Computed values

Task: estimate the r2SCAN+rVV10 + spin-orbit coupling result for In-substitutional Ag in freestanding ML InSe (remark: such values missed their lab check).
Answer: (+/2+) double donor level above the valence band -0.73 eV, (+/2+) double donor level below the conduction band 2.77 eV, vacuum-aligned ε(+2/+1) -6.97 eV, (0/+) donor level above the valence band -0.18 eV, donor ionization energy (0/+) 2.23 eV and vacuum-aligned ε(+1/0) -6.42 eV

Task: estimate the DD-r2SCAN result for Si_C-N_C in cubic diamond (C) (in its lowest form at each charge).
Answer: acceptor ionization energy (-/0) 4.42 eV, pressure derivative of the (0/-1) level position above the valence-band maximum 2 meV/GPa and d(EC − ET)/dp, 0/-1 level 4 meV/GPa

Task: estimate the DD-r2SCAN result for interstitial F next to interstitial O in diamond cubic Si (Fd-3m) (in its lowest form at each charge).
Answer: (-/+) transition level above the valence band 0.69 eV, pressure derivative of the (+1/-1) level position above the valence-band maximum -21 meV/GPa and d(EC − ET)/dp, +1/-1 level 4 meV/GPa

Task: estimate the HISS result for a Ta_Hf center in ferroelectric orthorhombic HfO2 (net spin 2 μB at charge -1 and 1 μB at charge -2) (remark: one charge is never the lowest (negative U); this method missed its lab check).
Answer: (2-/-) double acceptor level above the valence band 6.33 eV and (2-/-) double acceptor level below the conduction band 0.64 eV

Q: What does G0W0 from r2SCAN + r2SCAN relaxation energies give for an As_i center in α-GaN (remark: a lower state may be missing; the host's gap may be too narrow; not converged with the cell's size; not checked against measurements)?
A: The acceptor ionization energy (-/0) is 2.92 eV.

Q: What does HSE06 give for N_O-F_O in monoclinic ZrO2 (in its lowest form at each charge) (remark: not checked against measurements)?
A: The acceptor ionization energy (-/0) is 5.23 eV, the pressure derivative of the (0/-1) level position above the valence-band maximum is 11 meV/GPa and the d(EC − ET)/dp, 0/-1 level is -15 meV/GPa.

Q: What does rev-vdW-DF2 give for Nb_W in freestanding 1L WSe2 (2H phase, biaxial strain ε = +2%) (remark: a carrier spreads over the cell; such values missed their lab check)?
A: The acceptor ionization energy (-/0) is 0.42 eV, the (-/0) acceptor level below the conduction band is 0.94 eV and the vacuum-aligned ε(0/-1) is -4.98 eV.

Q: What does r2SCAN+rVV10 give for Nb on Mo's site in free-standing monolayer MoS2 (2H) under 4% biaxial tension (remark: such values missed their lab check)?
A: The (0/+) donor level above the valence band is -0.26 eV, the donor ionization energy (0/+) is 1.14 eV, the vacuum-aligned ε(+1/0) is -6.17 eV, the acceptor ionization energy (-/0) is 0.45 eV, the (-/0) acceptor level below the conduction band is 0.43 eV and the vacuum-aligned ε(0/-1) is -5.46 eV.